Ca2ZrO4 in Pbam by Meep, on r2SCAN with the gap of HSE06 => wire-grid polarisation extinction ratio for 365 nm light 0.0 dB, wire-grid transmission for the passed polarisation at 365 nm 96 %
tetragonal MnNi5 in P4/mmm by Meep, on r2SCAN => wire-grid polarisation extinction ratio for 365 nm light 27.7 dB, wire-grid transmission for the passed polarisation at 365 nm 70 %
monoclinic O4RuZn in P2/c by Meep, on r2SCAN with the gap of HSE06 => wire-grid polarisation extinction ratio for 365 nm light 24.5 dB, wire-grid transmission for the passed polarisation at 365 nm 66 %
L12 Fe3Pt by Meep, on r2SCAN => wire-grid polarisation extinction ratio for 365 nm light 30.9 dB, wire-grid transmission for the passed polarisation at 365 nm 68 %
tetragonal InLa5Te4 in I4/m by Meep, on r2SCAN+rVV10 => wire-grid polarisation extinction ratio for 365 nm light 14.4 dB, wire-grid transmission for the passed polarisation at 365 nm 73 %
Au2TiIn in Fm-3m by Meep, on r2SCAN => wire-grid polarisation extinction ratio for 365 nm light 29.7 dB, wire-grid transmission for the passed polarisation at 365 nm 65 %
paramelaconite (Cu4O3) by Meep, on r2SCAN+U with the gap of HSE06 => wire-grid polarisation extinction ratio for 365 nm light 10.7 dB, wire-grid transmission for the passed polarisation at 365 nm 77 %
hexagonal GaHfZn in P-6m2 by Meep, on r2SCAN => wire-grid polarisation extinction ratio for 365 nm light 43.0 dB, wire-grid transmission for the passed polarisation at 365 nm 62 %